Calculated properties

| Compound | Space group | Theory | Unscreened plasma frequency [eV] | Square root of the mean-square Fermi velocity [×10⁵ m/s] | ρ0 × λ [×10⁻¹⁶ Ω m²] | Lowest plasma frequency ωp [eV] | Maximum plasma frequency [eV] | Resistivity scaling figure of merit ρλ for the best axis [×10⁻¹⁶ Ω m²] |
|---|---|---|---|---|---|---|---|---|
| IrPt5 | Cmmm | DFT-r2SCAN | 6.71 | 4.03 | 5.03 | 6.44 | 7.12 | 4.38 |
| MgNi3 | R-3m | DFT-r2SCAN | 4.18 | 3.37 | 10.9 | 3.88 | 4.33 | 10.5 |
| LaY4 | I4/m | DFT-r2SCAN | 2.27 | 2.32 | 23.6 | 1.96 | 2.80 | 15.6 |
| In2Ir3S2 | R-3m, no. 166 | DFT-r2SCAN | 3.09 | 3.43 | 18.9 | 2.97 | 3.14 | 18.6 |
| Sc3Te4 | Cmmm | r2SCAN+rVV10 | 3.16 | 5.69 | 28.4 | 2.96 | 3.31 | 26.7 |
| Ca10Ge6F | I-42m | DFT-r2SCAN | 0.95 | 1.07 | 65.6 | 0.84 | 1.15 | 46.5 |
| Er2Ni3B6 | Cmmm | DFT-r2SCAN | 3.35 | 3.71 | 18.1 | 2.76 | 3.66 | 15.5 |
| InAu2MgBa | I-4m2, no. 119 | DFT-r2SCAN | 4.77 | 6.33 | 15.1 | 3.95 | 5.13 | 13.1 |
| Rh4La2Ge3Sb | P-4m2, no. 115 | DFT-r2SCAN | 3.84 | 4.82 | 16.4 | 2.23 | 4.43 | 12.4 |
| AgMg4Ba2Ge3 | P-4m2, no. 115 | DFT-r2SCAN | 3.04 | 6.71 | 42.2 | 1.35 | 3.60 | 30.8 |
| InIrLa | P-62m, no. 189 | DFT-r2SCAN | 3.09 | 3.08 | 17.9 | 2.69 | 3.75 | 12.1 |
| Rh4NiCa2Sb3 | P-4m2, no. 115 | DFT-r2SCAN | 3.19 | 3.64 | 19.9 | 2.81 | 3.36 | 17.9 |
| YCo3Cu2 | P6/mmm | DFT-r2SCAN | 3.28 | 3.65 | 18.1 | 3.25 | 3.29 | 15.6 |
| Al3Pd2Ce | P6/mmm, no. 191 | DFT-r2SCAN | 4.02 | 4.29 | 15.5 | 3.73 | 4.56 | 14.8 |
| Ga8Pt6Ge | R-3, no. 148 | DFT-r2SCAN | 4.57 | 8.74 | 21.9 | 3.15 | 5.13 | 17.6 |
| Ni2ScLaGe2 | P-3m1, no. 164 | DFT-r2SCAN | 3.82 | 5.03 | 17.4 | 3.52 | 3.96 | 16.8 |
| In2UTe3 | C2/m | r2SCAN+rVV10 | 1.57 | 2.80 | 59.1 | 1.16 | 2.03 | 37.2 |
| ZnCuCa | Pmma, no. 51 | DFT-r2SCAN | 6.29 | 7.94 | 10.4 | 5.71 | 6.92 | 8.48 |
| Al2Au3NiHf2 | P3m1, no. 156 | DFT-r2SCAN | 3.23 | 4.22 | 21.8 | 1.97 | 3.70 | 17.4 |
| Zr8Ge2C3N3 | P-3m1, no. 164 | DFT-r2SCAN | 3.59 | 4.75 | 20.2 | 2.66 | 3.97 | 17.2 |
| Cu2AuGa2 | C2/m | DFT-r2SCAN | 6.71 | 9.48 | 10.8 | 5.90 | 7.35 | 9.54 |
| Cu10HfSc | Pmmm, no. 47 | DFT-r2SCAN | 4.89 | 4.27 | 9.67 | 4.07 | 6.07 | 6.70 |
| Ti4InN3 | P63/mmc, no. 194 | DFT-r2SCAN | 1.73 | 2.50 | 45.7 | 1.64 | 1.90 | 37.3 |
| MgNi2Si2 | I4/mmm | DFT-r2SCAN | 5.42 | 5.76 | 10.0 | 5.37 | 5.53 | 9.72 |